wurtzite CoO(0001) with 5.7 bridging OH per nm² (a model of cobalt's native oxide) versus amorphous SiO2 with 4.1 OH per nm², initial uptake of HfCl4 after the inhibitor aniline (100 Pa; a full layer wherever it stays), precursor pressure of 10 Pa | transition-state theory on r2SCAN+rVV10 (no better than guessing on published processes) (remark: this method missed its lab check on sticking probabilities; first steps on ideal surfaces, not a film's selectivity; one patch of a glass that a learned potential made; the slab has a lower form; this approach missed its lab check on selectivity; uptake on oxidised Co may be too high) | decades of uptake selectivity, oxidised Co over SiO₂, at 150 °C: 0.0 | decades of uptake selectivity, oxidised Co over SiO₂, at 250 °C: 0.0